An O atom (bonded to 1 In and 2 Zn at 1.89 to 2.13 Å) in a-InGaZnO4 (low density, 5.53 g/cc) (quenched structure 8, no defects) was studied in HSE06 on r²SCAN geometries (remark: such values missed their lab check; a learned potential made the glass; the sign means little, as η is near 1), where its ¹⁷O quadrupolar coupling constant C_Q equals 5.06 MHz. Within HSE06 on r²SCAN geometries, an O atom (bonded to 2 Ga and 1 Zn; 1.99 Å from the defect) at interstitial H (charge -1; as a hydroxyl; nearest metals Ga at 2.4 Å, Zn at 2.5 Å, Ga at 2.8 Å, Ga at 2.9 Å and In at 3.0 Å) in amorphous multicomponent oxide with In, Ga and Zn cations in a mole ratio of 4:2:3 (remark: such values missed their lab check; a learned potential made the glass; it may ionize in a larger cell; metals trap two of the electrons, and in HSE06 such forms are almost never as stable as charge +1; includes a lasting rearrangement of the glass; the sign means little, as η is near 1) is found to have a ¹⁷O quadrupolar coupling constant C_Q of -3.35 MHz.